{"compound": "surface step HCOOH* → HCO* + OH* on Rh (211) precovered by 1.7 (EtCp) per nm²", "system": "1.78 nm² cell", "method": "harmonic transition-state theory on RPBE//rev-vdW-DF2", "decadic logarithm of the forward rate coefficient in s⁻¹ at 200 °C": 4.3, "decadic logarithm of the forward rate coefficient in s⁻¹ at 300 °C": 5.6, "decadic logarithm of the forward rate coefficient in s⁻¹ at 400 °C": 6.6, "log10 of the reverse rate coefficient in s⁻¹ per surface site at 300 °C, for unit coverages of the reacting species": 0.6}
{"compound": "the reaction SiH3N(CH3)2* → N(CH3)2* + SiH3* on Si-terminated tetragonal WSi2(112) precovered with 14.5 F per nm²", "system": "1.24 nm² cell", "method": "harmonic transition-state theory on optB88-vdW//rev-vdW-DF2", "remark": "the same calculation in rev-vdW-DF2 missed its lab check on clean surfaces' barriers; the surface itself rearranges; the layer rearranges into a higher form than its reference, and a lower one may exist; the layer has a lower arrangement that the search missed; the barrier may be too high, as the path starts above the reactants' lowest state; may include a further rebuilding of the surface; may be too fast, as any rise to the separated fragments isn't counted", "decadic logarithm of the forward rate coefficient in s⁻¹ at 200 °C": -15.0, "decadic logarithm of the forward rate coefficient in s⁻¹ at 300 °C": -10.0, "decadic logarithm of the forward rate coefficient in s⁻¹ at 400 °C": -6.5}
{"compound": "the reaction AlH3(N(CH3)3)* → AlH2(N(CH3)3)* + H* on Al/Ir-terminated IrAl(110) precovered with 9.8 F per nm²", "system": "1.02 nm² cell", "method": "harmonic transition-state theory on rev-vdW-DF2", "remark": "this method missed its lab check on clean surfaces' barriers; the surface itself rearranges; a bond is so stretched that an adsorbate may be little more than its pieces; the layer rearranges into a lower form than its reference; it may split as it lands; the layer has a lower arrangement that the search missed; counts from the reactant's rearranged layer; the top may be too high, as its layer is in a higher form than the reactant's; the search may have missed a lower arrangement of the layer; may include a further rebuilding of the surface; may be too fast, as any rise to the separated fragments isn't counted", "decadic logarithm of the forward rate coefficient in s⁻¹ at 200 °C": 8.9, "decadic logarithm of the forward rate coefficient in s⁻¹ at 300 °C": 9.6, "decadic logarithm of the forward rate coefficient in s⁻¹ at 400 °C": 10.2}
{"compound": "reaction Ru(PhEt)(chd)* → Ru(cyclo[C(CHCH3)CHCHCHCHCH])(chd)* + H* on Ru(0001) precovered with 7.5 CO per nm²", "system": "1.59 nm² cell, PhEt: ethylbenzene, chd: 1,3-cyclohexadiene", "method": "harmonic transition-state theory on r2SCAN+rVV10//rev-vdW-DF2", "remark": "the same calculation in rev-vdW-DF2 missed its lab check on clean surfaces' barriers; the barrier may be too high, as the path starts above the reactants' lowest state; may be too fast, as any rise to the separated fragments isn't counted", "decadic logarithm of the forward rate coefficient in s⁻¹ at 200 °C": 8.3, "decadic logarithm of the forward rate coefficient in s⁻¹ at 300 °C": 9.2, "decadic logarithm of the forward rate coefficient in s⁻¹ at 400 °C": 9.8}
{"compound": "the reaction SiH3CH3* → CH3* + SiH3* on Si-terminated CoSi2(111) precovered with 0.7 iPr-dad per nm²", "system": "1.49 nm² cell, iPr-dad: 1,4-diisopropyl-1,4-diazabutadiene", "method": "harmonic transition-state theory on optB88-vdW//rev-vdW-DF2", "remark": "the same calculation in rev-vdW-DF2 missed its lab check on clean surfaces' barriers", "decadic logarithm of the forward rate coefficient in s⁻¹ at 200 °C": -9.6, "decadic logarithm of the forward rate coefficient in s⁻¹ at 300 °C": -5.9, "decadic logarithm of the forward rate coefficient in s⁻¹ at 400 °C": -3.3, "log10 of the reverse rate coefficient in s⁻¹ per surface site at 300 °C, for unit coverages of the reacting species": -10.0, "log10 of the unblocked reaction probability per gas-surface encounter at 300 °C (no blocking by the layer)": -16.9}
{"compound": "reaction Ir(hfac)(CO)2* → Ir(CF3C(O)CC(CF3)O)(CO)2* + H* on Ir(111) precovered with 6.2 CH3 per nm²", "system": "1.61 nm² cell, hfac: hexafluoroacetylacetonate", "method": "harmonic transition-state theory on optB88-vdW//rev-vdW-DF2", "remark": "the same calculation in rev-vdW-DF2 missed its lab check on clean surfaces' barriers; the barrier may be too high, as the path starts above the reactants' lowest state; may be too fast, as any rise to the separated fragments isn't counted", "decadic logarithm of the forward rate coefficient in s⁻¹ at 200 °C": -13.5, "decadic logarithm of the forward rate coefficient in s⁻¹ at 300 °C": -9.1, "decadic logarithm of the forward rate coefficient in s⁻¹ at 400 °C": -5.9, "log10 of the unblocked reaction probability per gas-surface encounter at 300 °C (no blocking by the layer)": -13.1}
{"compound": "dissociation of Al(CH3)3* into Al(CH3)2* and CH3* on the Al-terminated RuAl(100) slab precovered by CO at 11.2 per nm²", "system": "1.07 nm² cell", "method": "harmonic transition-state theory on rev-vdW-DF2", "remark": "this method missed its lab check on clean surfaces' barriers; it may split as it lands; the surface itself rearranges; the layer rearranges into a higher form than its reference, and a lower one may exist; the path may rise further; only an estimate, as no saddle converged", "decadic logarithm of the forward rate coefficient in s⁻¹ at 200 °C": -36.5, "decadic logarithm of the forward rate coefficient in s⁻¹ at 300 °C": -28.7, "decadic logarithm of the forward rate coefficient in s⁻¹ at 400 °C": -23.3}
{"compound": "dissociation of adsorbed SiH3CH3 into adsorbed SiH2CH3 and H on CH2CHCH2-precovered Co/Si-terminated CoSi(100) (3.4 CH2CHCH2/nm²)", "system": "1.17 nm² cell", "method": "harmonic transition-state theory on RPBE//rev-vdW-DF2", "remark": "the layer rearranges into a higher form than its reference, and a lower one may exist; the barrier may be too high, as the path starts above the reactants' lowest state; the reactant is unbound in this method, so this means little", "decadic logarithm of the forward rate coefficient in s⁻¹ at 200 °C": 10.9, "decadic logarithm of the forward rate coefficient in s⁻¹ at 300 °C": 11.3, "decadic logarithm of the forward rate coefficient in s⁻¹ at 400 °C": 11.5}
{"compound": "the reaction CH3C(N)NCH2O* → CH3C(N)NCH2* + O* on Cu(111)", "method": "harmonic transition-state theory on r2SCAN+rVV10//rev-vdW-DF2", "remark": "the same calculation in rev-vdW-DF2 missed its lab check on barriers", "decadic logarithm of the forward rate coefficient in s⁻¹ at 200 °C": 6.0, "decadic logarithm of the forward rate coefficient in s⁻¹ at 300 °C": 7.2, "decadic logarithm of the forward rate coefficient in s⁻¹ at 400 °C": 8.1, "log10 of the reverse rate coefficient in s⁻¹ per surface site at 300 °C, for unit coverages of the reacting species": 11.0}
{"compound": "MoF5* dissociation to MoF4* + F* over Si-precovered, Si-terminated Mo3Si(110) (8.9 adatoms/nm²)", "system": "1.35 nm² cell", "method": "harmonic transition-state theory on optB88-vdW//rev-vdW-DF2", "remark": "the same calculation in rev-vdW-DF2 missed its lab check on clean surfaces' barriers; may be too fast, as any rise to the separated fragments isn't counted", "decadic logarithm of the forward rate coefficient in s⁻¹ at 200 °C": 10.8, "decadic logarithm of the forward rate coefficient in s⁻¹ at 300 °C": 11.2, "decadic logarithm of the forward rate coefficient in s⁻¹ at 400 °C": 11.5, "log10 of the reaction probability per incident gas molecule at 300 °C": 0.0}
{"compound": "elementary step *N2H4 → 2 *NH2 on Mo(321) in the presence of 9.0 preadsorbed CO species per nm²", "system": "1.11 nm² cell", "method": "harmonic transition-state theory on r2SCAN+rVV10//rev-vdW-DF2", "remark": "the same calculation in rev-vdW-DF2 missed its lab check on clean surfaces' barriers; the layer rearranges into a lower form than its reference; the layer has a lower arrangement that the search missed; counts from the reactant's rearranged layer; the search may have missed a lower arrangement of the layer", "decadic logarithm of the forward rate coefficient in s⁻¹ at 200 °C": 8.8, "decadic logarithm of the forward rate coefficient in s⁻¹ at 300 °C": 9.7, "decadic logarithm of the forward rate coefficient in s⁻¹ at 400 °C": 10.3}
{"compound": "reaction NiCp(NO)* → Ni(NO)* + (Cp)* on Si-terminated NiSi2(111) precovered with 7.8 H per nm²", "system": "1.15 nm² cell", "method": "harmonic transition-state theory on r2SCAN+rVV10//rev-vdW-DF2", "remark": "the same calculation in rev-vdW-DF2 missed its lab check on clean surfaces' barriers; the layer rearranges into a higher form than its reference, and a lower one may exist; the path may rise further; only an estimate, as no saddle converged; may be too fast, as any rise to the separated fragments isn't counted", "decadic logarithm of the forward rate coefficient in s⁻¹ at 200 °C": -2.3, "decadic logarithm of the forward rate coefficient in s⁻¹ at 300 °C": 0.4, "decadic logarithm of the forward rate coefficient in s⁻¹ at 400 °C": 2.3, "log10 of the unblocked reaction probability per gas-surface encounter at 300 °C (no blocking by the layer)": -11.4}
{"compound": "reaction Al(Me-amd)I2* → AlI2* + Me-amd* on Al/Cu-terminated θ-CuAl2(101)", "system": "Me-amd: N,N'-dimethylacetamidinate", "method": "harmonic transition-state theory on optB88-vdW//rev-vdW-DF2", "remark": "the same calculation in rev-vdW-DF2 missed its lab check on barriers", "decadic logarithm of the forward rate coefficient in s⁻¹ at 200 °C": 8.8, "decadic logarithm of the forward rate coefficient in s⁻¹ at 300 °C": 9.6, "decadic logarithm of the forward rate coefficient in s⁻¹ at 400 °C": 10.2, "log10 of the reaction probability per incident gas molecule at 300 °C": 0.0}
{"compound": "the reaction SiBr(CH3)3* → SiBr(CH3)2* + CH3* on W(110)", "method": "harmonic transition-state theory on RPBE//rev-vdW-DF2", "remark": "only an estimate, as no saddle converged; further bonds break past the saddle", "decadic logarithm of the forward rate coefficient in s⁻¹ at 200 °C": -1.7, "decadic logarithm of the forward rate coefficient in s⁻¹ at 300 °C": 0.9, "decadic logarithm of the forward rate coefficient in s⁻¹ at 400 °C": 2.8, "log10 of the reaction probability per incident gas molecule at 300 °C": -16.3}
{"compound": "the reaction cyclo[CH2CH2CH2CH2CH2CH]* → cyclo[CH2CH2CH2CH2CHCH]* + H* on Pt(111)", "method": "harmonic transition-state theory on rev-vdW-DF2", "remark": "this method missed its lab check on barriers", "decadic logarithm of the forward rate coefficient in s⁻¹ at 200 °C": 5.5, "decadic logarithm of the forward rate coefficient in s⁻¹ at 300 °C": 6.9, "decadic logarithm of the forward rate coefficient in s⁻¹ at 400 °C": 7.8, "log10 of the reverse rate coefficient in s⁻¹ per surface site at 300 °C, for unit coverages of the reacting species": 4.5}
{"compound": "Ta(CH3)3(NH)Cl2* dissociation into Ta(CH3)2(NH)Cl2* + CH3* on the nitrogen-terminated (10-11) surface of ε-TaN", "method": "harmonic transition-state theory on r2SCAN+rVV10//rev-vdW-DF2", "remark": "the same calculation in rev-vdW-DF2 missed its lab check on barriers", "decadic logarithm of the forward rate coefficient in s⁻¹ at 200 °C": 10.9, "decadic logarithm of the forward rate coefficient in s⁻¹ at 300 °C": 11.2, "decadic logarithm of the forward rate coefficient in s⁻¹ at 400 °C": 11.4, "log10 of the reverse rate coefficient in s⁻¹ per surface site at 300 °C, for unit coverages of the reacting species": -6.1}
{"compound": "Ti(N(CH3)2)2(NH3)Cl2(a) → Ti(N(CH3)2)2(NH3)Cl(a) + Cl(a) on N,Ti-terminated TiN(100)", "method": "harmonic transition-state theory on rev-vdW-DF2", "remark": "this method missed its lab check on barriers", "decadic logarithm of the forward rate coefficient in s⁻¹ at 200 °C": 2.0, "decadic logarithm of the forward rate coefficient in s⁻¹ at 300 °C": 3.8, "decadic logarithm of the forward rate coefficient in s⁻¹ at 400 °C": 5.0}
{"compound": "the reaction Al(CH2CHCH2)(CH3)2* → Al(CH2CHCH2)(CH3)* + CH3* on Al-terminated Ni2Al3(10-11)", "method": "harmonic transition-state theory on r2SCAN+rVV10//rev-vdW-DF2", "remark": "the same calculation in rev-vdW-DF2 missed its lab check on barriers", "decadic logarithm of the forward rate coefficient in s⁻¹ at 200 °C": 8.6, "decadic logarithm of the forward rate coefficient in s⁻¹ at 300 °C": 9.2, "decadic logarithm of the forward rate coefficient in s⁻¹ at 400 °C": 9.7, "log10 of the reverse rate coefficient in s⁻¹ per surface site at 300 °C, for unit coverages of the reacting species": 5.7, "log10 of the reaction probability per incident gas molecule at 300 °C": 0.0}
{"compound": "the reaction SiBrCl* → SiBr* + Cl* on Si-terminated Mo5Si3(110)", "method": "harmonic transition-state theory on rev-vdW-DF2", "remark": "this method missed its lab check on barriers", "decadic logarithm of the forward rate coefficient in s⁻¹ at 200 °C": 4.5, "decadic logarithm of the forward rate coefficient in s⁻¹ at 300 °C": 5.9, "decadic logarithm of the forward rate coefficient in s⁻¹ at 400 °C": 6.9, "log10 of the reverse rate coefficient in s⁻¹ per surface site at 300 °C, for unit coverages of the reacting species": 3.1}
{"compound": "SiClN(CH3)2* → N(CH3)2* + SiCl* on Si/Ti-terminated Ti5Si3(0001)", "method": "harmonic transition-state theory on r2SCAN+rVV10//rev-vdW-DF2", "remark": "the same calculation in rev-vdW-DF2 missed its lab check on barriers; run without spin, with rev-vdW-DF2's change with spin added; the program warned about an electronic state", "decadic logarithm of the forward rate coefficient in s⁻¹ at 200 °C": -0.7, "decadic logarithm of the forward rate coefficient in s⁻¹ at 300 °C": 1.9, "decadic logarithm of the forward rate coefficient in s⁻¹ at 400 °C": 3.7, "log10 of the reverse rate coefficient in s⁻¹ per surface site at 300 °C, for unit coverages of the reacting species": 3.1}
{"compound": "reaction Al(N(CH3)2)2(iPr-amd)* → Al(N(CH3)2)(iPr-amd)* + N(CH3)2* on Al/Cu-terminated η2-CuAl(001) (axes b < c < a)", "system": "iPr-amd: N,N'-diisopropylacetamidinate", "method": "harmonic transition-state theory on rev-vdW-DF2", "remark": "this method missed its lab check on barriers", "decadic logarithm of the forward rate coefficient in s⁻¹ at 200 °C": 8.6, "decadic logarithm of the forward rate coefficient in s⁻¹ at 300 °C": 9.4, "decadic logarithm of the forward rate coefficient in s⁻¹ at 400 °C": 9.9, "log10 of the reverse rate coefficient in s⁻¹ per surface site at 300 °C, for unit coverages of the reacting species": 7.7, "log10 of the reaction probability per incident gas molecule at 300 °C": 0.0}
{"compound": "elementary step Al(CH3)2Cl* → Al(CH3)Cl* + CH3* on CoAl(110) (Al/Co termination) precovered with 6.6 CH3 per nm²", "system": "0.91 nm² cell", "method": "harmonic transition-state theory on r2SCAN+rVV10//rev-vdW-DF2", "remark": "the same calculation in rev-vdW-DF2 missed its lab check on clean surfaces' barriers; the layer rearranges into a higher form than its reference, and a lower one may exist; an adsorbed state may be short-lived; the barrier may be too high, as the path starts above the reactants' lowest state; the saddle has no imaginary mode on a rigid slab; the energy of spin polarization is rev-vdW-DF2's; the slab's lower magnetic state isn't used; may be too fast, as any rise to the separated fragments isn't counted", "decadic logarithm of the forward rate coefficient in s⁻¹ at 200 °C": 2.3, "decadic logarithm of the forward rate coefficient in s⁻¹ at 300 °C": 4.1, "decadic logarithm of the forward rate coefficient in s⁻¹ at 400 °C": 5.3}
{"compound": "the reaction Ni(CH2CHCH2)(Cp)* → Ni(cyclo[CCHCHCHCH])(CH2CHCH2)* + H* on Ni/Si-terminated NiSi(111) precovered with 2.6 N(CH3)2 per nm²", "system": "1.16 nm² cell", "method": "harmonic transition-state theory on optB88-vdW//rev-vdW-DF2", "remark": "the same calculation in rev-vdW-DF2 missed its lab check on clean surfaces' barriers; the layer rearranges into a higher form than its reference, and a lower one may exist; the barrier may be too high, as the path starts above the reactants' lowest state; may be too fast, as any rise to the separated fragments isn't counted", "decadic logarithm of the forward rate coefficient in s⁻¹ at 200 °C": 0.5, "decadic logarithm of the forward rate coefficient in s⁻¹ at 300 °C": 2.6, "decadic logarithm of the forward rate coefficient in s⁻¹ at 400 °C": 4.0}
{"compound": "dissociation of adsorbed MoF6 into MoF5* and F* on Si-terminated MoSi2(112) (tetragonal phase) bearing 3.2 N(CH3)2 per nm²", "system": "1.24 nm² cell", "method": "harmonic transition-state theory on rev-vdW-DF2", "remark": "this method missed its lab check on clean surfaces' barriers; the saddle is mainly another motion than the bond's breaking; may be too fast, as any rise to the separated fragments isn't counted", "decadic logarithm of the forward rate coefficient in s⁻¹ at 200 °C": 7.0, "decadic logarithm of the forward rate coefficient in s⁻¹ at 300 °C": 7.9, "decadic logarithm of the forward rate coefficient in s⁻¹ at 400 °C": 8.6}